DFT results

Rb5AsS4Cl2 in Amm2 / r²SCAN+rVV10 / electron effective mass m*: 1.70 m_0
CaMn2O(PO4)2 in Pnma / r²SCAN+U / electron effective mass m*: 1.60 m_0
LaVO2(IO3)4·H2O in P2_1 / r2SCAN meta-GGA / electron effective mass m*: 15.00 m_0
Sr(AsF6)2 in Pm-3m / r2SCAN meta-GGA / electron effective mass m*: 0.84 m_0
FrCuUTe3 in Cmcm / r²SCAN+rVV10 / electron effective mass m*: 2.50 m_0
TlInO3 in R-3 / r2SCAN meta-GGA / electron effective mass m*: 0.12 m_0
RbLaCdS3 in Cmcm / r²SCAN+rVV10 / electron effective mass m*: 0.36 m_0
KGeF3 in P2_1/m / r²SCAN+rVV10 / electron effective mass m*: 2.00 m_0
cubic RbNiF3 in Pm-3m / r²SCAN+U / electron effective mass m*: 2.70 m_0
Mg3B7O13F boracite / r2SCAN meta-GGA / electron effective mass m*: 0.77 m_0
SrYCuSe3 in P2_1/m / r²SCAN+rVV10 / electron effective mass m*: 0.50 m_0
TlAg2CdCl8 in P2/m / r²SCAN+rVV10 / electron effective mass m*: 4.70 m_0